First-principles data

ferroelectric orthorhombic hafnium dioxide, nitrogen incorporated on the oxygen sublattice (NO), 3-fold Hf-coordinated O site, mean distance 2.10 Å, total magnetic moment 0 μB for q = +1 and 1 μB for q = 0; DD-r2SCAN (remark: a lower electronic state was found; such values missed their lab check); vertical emission energy if radiative (electron capture at charge +1): 0.42 eV; vertical photoionization energy (hole release from charge +1): 6.46 eV
NH<sub>3</sub>-promoted Si–N hydrolysis of the silicon nitride model cluster Si(NH<sub>2</sub>)F<sub>2</sub>-NHSiH<sub>3</sub> in water, with 3 extra explicit water molecules and 1 M etchant, via an associative route; r2SCAN-D4/SMD//B3LYP-D4 (remark: this method missed its lab check; the change with temperature is unreliable; ωB97M-V's Si-N barriers are far below those from measured etch rates); log10 of the Eyring rate per bond in s⁻¹ (80 °C, 1 mol/L of etchant): 5.5
α-cristobalite SiO2(101) with 4.9 single silanols per nm², reaction O-BH2* + H2O → O-BH(OH)* + H2 (co-reactant's ligand exchange; following O-H* + BH3 → O-BH2* + H2; the grafted B is bonded to one O of the surface), 1.63 nm² cell; r2SCAN+rVV10 (remark: charges from the smooth valence density); Bader charge of the reacting B atom at the transition state: 2.12 e
fluorinated wurtzite ZnO(10-10), with 11.9 F per nm², surface Zn atom (bonded to 2 O and 2 F, and to Cl of the adsorbate; 2.6 Å below the adsorbate-free surface's top heavy atom) beside reacted TiCl4 (split into Cl3Ti (on F, O and Zn) and Cl (on Zn)), coverage 0.75 per nm²; PBEsol ΔSCF on r2SCAN+rVV10 geometries (remark: its lab check passed, but had no case like this; the surface is metastable, as it has a lower form; its calibration, in a metal, may not carry over; other products may be lower); core-level Zn 2p3/2 binding energy (from the vacuum level of the adsorbate-free surface, calibrated to one measured line): 1028.41 eV
cubic BN (F-43m) with a 3.12% O fraction on the N sublattice (2.7×10²¹ cm⁻³), periodically repeated neutral dopants, lattice constants fixed at the undoped r2SCAN values, no SOC; r²SCAN (remark: not checked against measurements); spectral weight kept by the unfolded band (at the Fermi surface): 58 %; share of the band on O (at the Fermi surface): 8.3 %; share of the band on the replaced atom before doping (at the Fermi surface): 1.2 %
cubic BAs [F-43m], Sc on B's site, net spin 1 μB at charge +1 and 0 μB at charge 0; HISS + one-dimensional multiphonon theory with HSE06 coupling (remark: it has rearranged away from the named sites; one vibration describes it poorly; from an extrapolated curve; such values missed their lab check badly, and real capture can be far faster); direct multiphonon capture cross-section at 300 K (hole capture at charge 0): 5.8e-15 cm²
scandium trialuminide [Pm-3m, no. 221], Cu3Au-type structure, (110) biaxial tension, in-plane strains equal, out-of-plane direction relaxed; RPBE; mean in-plane true stress (at 12% biaxial strain): 12.3 GPa
single Sc_Si defect 3.0 Å beneath the Si-terminated NiSi<sub>2</sub>(111) surface; rev-vdW-DF2 (remark: this method missed its lab check on pure metals); substitution energy (Sc taken from solid Sc, Si returned to solid Si): -0.92 eV; segregation energy (from the like site 4.6 Å deep, negative if this site is favored): -0.27 eV
tetragonal strontium titanium oxide, gold incorporated on the titanium sublattice (AuTi), M<sub>tot</sub> = 1 μ_B at q = -2, M<sub>tot</sub> = 0 μ_B at q = -3; r²SCAN (remark: one charge is never the lowest (negative U); a lower electronic state was found; depends on the cell's size; may include a distortion of the host itself; such energies were too low in their lab check); vertical photoionization energy (electron release from charge -3): 1.96 eV; vertical emission energy if radiative (hole capture at charge -3): 0.35 eV
reaction Mo((CH3)3CN)2Cl2* → Mo((CH3)3CN)2Cl* + Cl* on Mo(110) precovered with 9.1 NH per nm², in-plane cell area 1.75 nm²; harmonic transition-state theory on optB88-vdW//rev-vdW-DF2 (remark: the same calculation in rev-vdW-DF2 missed its lab check on clean surfaces' barriers; the layer has a lower arrangement that the search missed; the barrier may be far too high, as the path may not begin at the reactant's lowest pose; no saddle was found on the path; may be too fast, as any rise to the separated fragments isn't counted); log10 of the reaction probability per collision from the gas (300 °C, if the layer doesn't block it): 0.0
monoclinic ZrO2 [P21/c], Ge on Zr's site next to Mg on Zr's site, charge -1, spin 1/2, about C1 symmetry, nucleus: Mg with 6 O at 2.07 to 2.32 Å, part of the defect, 2.91 Å from the atom with the most spin; PBEsol on HSE06 geometries (remark: this charge is never the stable one; the isotropic part lacks core polarization); isotropic ²⁵Mg hyperfine coupling a: 0.09 MHz; axial ²⁵Mg hyperfine coupling b (A∥ = a + 2b): -0.16 MHz
an O vacancy near the interface of amorphous HfO2 on amorphous In3GaZn2O8, 2.0 Å into the amorphous In3GaZn2O8 from interface 2, total charge 0, reaction: the O vacancy + H2 → 2 H on its cations; r2SCAN + harmonic transition-state theory (remark: one path at one site in one model; only one step of a longer route, starting from an intermediate; only H's modes are counted; no tunnelling; not checked against measurements); kinetic isotope effect on the forward rate, hydrogen over deuterium (at 125 °C): 3.2; kinetic isotope effect on the forward rate, hydrogen over deuterium (at 400 °C): 2.4; kinetic isotope effect on the reverse rate, hydrogen over deuterium (at 125 °C): 2.2; kinetic isotope effect on the reverse rate, hydrogen over deuterium (at 400 °C): 1.7
amorphous In-Ga-Zn oxide (In:Ga:Zn = 4:1:1), In atom (bonded to 5 O; 3.21 Å from the defect) at interstitial H (charge -1; as H on metal; nearest metals Zn at 1.6 Å, In at 2.4 Å, Ga at 2.9 Å, In at 3.0 Å and In at 3.0 Å); HSE06 on r2SCAN geometries (remark: such values missed their lab check, which had only other elements; a learned potential made the glass; usually not the lowest form at this charge); quadrupole coupling C_Q of ¹¹⁵In: -232 MHz
O_i near the SiO<sub>2</sub>/Si<sub>0.5</sub>Ge<sub>0.5</sub>(001) interface, Si<sub>0.5</sub>Ge<sub>0.5</sub> strained to Si, 8.6 Å into the Si0.5Ge0.5 from interface 1, bonded to 2 Si at charge 0; HSE06 (remark: one site in one model; shallow levels aren't counted); stable charge across the gap of Si0.5Ge0.5: 0.00 e
ZnF2(110) with one added ZnF2 unit, ligand transfer F* + SiHCl(CH3)2 → Cl* + SiHF(CH3)2, which hands Cl to the added Zn atom (originally bonded to 5 F), 1.65 nm² cell; r2SCAN+rVV10 (remark: not checked against measurements); energy of the most strongly bound state found (relative to the separated reactants): -1.71 eV
Rh_Ti defect 5.1 Å beneath the Si/Ti-terminated (210) surface of TiSi, axes labelled so that b < c < a; RPBE on rescaled rev-vdW-DF2 geometries (remark: the same calculation in rev-vdW-DF2 missed its lab check on pure metals); substitution energy (Rh taken from solid Rh, Ti returned to solid Ti): 1.10 eV
amorphous Nb<sub>2</sub>O<sub>5</sub> network, reaction Nb-O + HCl → Nb-Cl + H-O of one molecule with one Nb-O bond, for one 1.87 Å bond taken because it yields a low product, in the glass alone before the molecule comes, the attacked Nb being bonded to 5 O and the leaving O to 2 Nb at an angle of 111° to that bond; r2SCAN+rVV10 (remark: a learned potential made the glass); Bader charge of the attacked Nb: 2.81 e; Bader charge of the leaving O: -1.10 e
O(2×1)/W(110) with threefold-hollow adsorption at θ_O = 0.5, Cl atom (bonded to 3 W of the surface) of the adsorbed product of the step MoO2Cl2 → MoO2Cl* + Cl*, surface coverage 0.88 nm⁻²; r2SCAN+rVV10 (remark: the product may have lower forms); shortest bond length Cl-W (to the surface): 2.49 Å; longest bond length Cl-W (to the surface): 2.63 Å; height above the adsorbate-free surface's top heavy atom: 0.8 Å
amorphous form of Ga<sub>2</sub>O<sub>3</sub>, O atom (bonded to 3 Ga; 3.05 Å from the defect) at an O vacancy (charge 0; the missing O was bonded to 3 Ga; nearest metals Ga at 1.6 Å, Ga at 1.6 Å, Ga at 2.7 Å, Ga at 3.1 Å and Ga at 3.6 Å); r²SCAN (remark: not checked against measurements; a learned potential made the glass; with the core hole its sign may differ); initial-state O 1s binding-energy shift (relative to its element's mean in the defect-free film): 0.80 eV; initial-state O 1s binding-energy shift (relative to the same atom without the defect): 0.04 eV
In-Zn-O in the amorphous phase (In:Zn at. ratio 1:3), O atom (bonded to 4 In; 3.36 Å from the defect) at interstitial H (charge -1; as H on metal; nearest metals Zn at 1.7 Å, In at 1.9 Å, Zn at 2.2 Å, In at 2.5 Å and Zn at 2.9 Å); r²SCAN (remark: such values missed their lab check; a learned potential made the glass; usually not the lowest form at this charge); quadrupole coupling C_Q of ¹⁷O: 2.06 MHz; field-gradient asymmetry η: 0.51
Ti<sub>2</sub>AlN [P6<sub>3</sub>/mmc, no. 194], MAX phase, shear on the (10-10) plane in the [-12-10] direction, all other stress components relaxed; RPBE; true shear stress (at 21% shear strain): 19.0 GPa; true shear stress (at 24.5% shear strain): 19.9 GPa; true shear stress (at 26.2% shear strain): 19.9 GPa; true shear stress (at 28% shear strain): 16.5 GPa
interstitial oxygen impurity just beneath the (111) face of platinum, weakest-bound O at 4.2 atoms/nm² (2/cell), most stable subsurface site at depth ≤ 2.15 Å, others still adsorbed; BEEF-vdW on rescaled rev-vdW-DF2 geometries (remark: the same calculation in rev-vdW-DF2 missed its lab check on pure metals); energy relative to O on the surface: 1.21 eV
amorphous phase of In-Ga-Zn-O with 10:1:1 cation stoichiometry, In atom (neighbours O at 2.11, 2.13, 2.16 and 2.22 Å; nearest metal In at 3.13 Å; 1.75 Å from the defect) with the most spin in its sphere at an O vacancy (charge +1; the missing O was bonded to 2 In and 1 Ga; nearest metals In at 1.8 Å, In at 2.2 Å, Ga at 2.8 Å, In at 3.2 Å and In at 3.5 Å); LAK on r2SCAN geometries (remark: not checked against measurements; a learned potential made the glass; it may ionize in a larger cell; the isotropic part lacks core polarization; this form is never the stable one in HSE06); isotropic ¹¹⁵In hyperfine coupling: 4554 MHz; principal ¹¹⁵In hyperfine value (smallest in size): 4455 MHz; principal ¹¹⁵In hyperfine value (middle in size): 4467 MHz; principal ¹¹⁵In hyperfine value (largest in size): 4741 MHz
sinoite (disilicon dinitride oxide), boron incorporated on the silicon sublattice (BSi), M<sub>tot</sub> = 2 μ_B at q = +1, M<sub>tot</sub> = 1 μ_B at q = 0; DD-r2SCAN (remark: such values missed their lab check); emission width at 0 K (electron capture at charge +1): 0.74 eV